Computed values

rock-salt NdSb(100) contact to cubic CaSe(100); r²SCAN+rVV10 with HSE06 band edges (remark: this method failed a lab check: a barrier's change between two metals on one substrate; 4f levels left out); φBn 1.32 eV; φBp 1.53 eV